zirconium oxide (ZrO2), (110) surface slab, ~7 Å thick, outermost O replaced by Se; mBEEF; VBM depth below vacuum: 4.90 eV
germanium oxide (GeO2), (001) surface slab, ~10 Å thick, outermost O replaced by Te; DFT (PBEsol); VBM depth below vacuum: 5.46 eV
BaCuBSe3 in C2/m, (001) surface, 14.1 Å film; HSE06 hybrid DFT; VBM depth below vacuum: 4.88 eV
As1 K1 Li2 in Pmmn, (100) surface plane, d_slab = 8.9 Å; r2SCAN meta-GGA; VBM depth below vacuum: 3.58 eV
Cd3 S3 Te1 Zn1 in Cm, (010) surface plane, d_slab = 10.3 Å; HSE06 hybrid DFT; VBM depth below vacuum: 6.21 eV
Bi2 Cs2 Hg1 Rb2 in R-3m, (11-20) surface plane, d_slab = 15.9 Å; r2SCAN meta-GGA; VBM depth below vacuum: 2.76 eV
Hf1 S1 Se9 Sn4 in Cm, two-dimensional structure, 1L nanosheet; r²SCAN+D3(BJ) (remark: doubtful); VBM depth below vacuum: 6.17 eV
Cl1 Cs3 F2 in P-3m1, (10-10) surface plane, d_slab = 7.6 Å; DFT (PBEsol); VBM depth below vacuum: 5.48 eV
GaSe, sheet; HSE06 hybrid DFT; VBM depth below vacuum: 6.20 eV
magnesium metavanadate (MgV2O6) in C2/c, (001) surface plane, d_slab = 10.8 Å; DFT (PBEsol); VBM depth below vacuum: 8.18 eV
Se6 Te1 Ti2, Po on the Te site in a sheet, substitution level 1/5; r²SCAN+D3(BJ); VBM depth below vacuum: 5.64 eV
LiTlSe2 in I-42d, (110) surface, 4.2 Å film; HSE06 hybrid DFT; VBM depth below vacuum: 6.35 eV
C1 Cl1 O2 Pb1 in C2/m, (110) surface plane, d_slab = 16.6 Å; TASK; VBM depth below vacuum: 6.75 eV
Al1 In2 Te4 in I-42m, (101) surface plane, d_slab = 11.3 Å; r2SCAN meta-GGA; VBM depth below vacuum: 5.00 eV
Ga1 In1 Na2 Se4 in I-4, (100) surface plane, d_slab = 6.7 Å; r2SCAN meta-GGA; VBM depth below vacuum: 5.59 eV
In1 Sc1 Se2 in R-3m, (11-20) surface plane, d_slab = 5.8 Å; DFT-LDA; VBM depth below vacuum: 4.53 eV
calcium dioxide (CaO2), (001) surface slab, around 14 Å in thickness; HSE06 hybrid DFT; VBM depth below vacuum: 4.94 eV
B1 Ga1 P2 in P3m1, (11-20) surface plane, d_slab = 7.0 Å; HSE06 hybrid DFT; VBM depth below vacuum: 5.77 eV
Al1 As2 Ga2 P1 in Imm2, (010) surface plane, d_slab = 5.9 Å; vdW-DF2; VBM depth below vacuum: 5.31 eV
Ge1 O6 Si1 Sn1 in P312, (11-20) surface plane, d_slab = 4.8 Å; r2SCAN meta-GGA; VBM depth below vacuum: 8.05 eV
Be1 Mg1 Te4 Zn2 in P3m1, (11-20) surface plane, d_slab = 6.4 Å; DFT (PBEsol); VBM depth below vacuum: 5.55 eV
Na2 Pd1 Se2 in Cmc2_1, (100) surface plane, d_slab = 3.7 Å; DFT (PBEsol); VBM depth below vacuum: 4.09 eV
BaSn2O3 in Imma, (001) surface, 15.4 Å film; LAK; VBM depth below vacuum: 4.40 eV
NaCaClBr2 in Cmcm, (100) surface, 6.2 Å film; WC; VBM depth below vacuum: 5.59 eV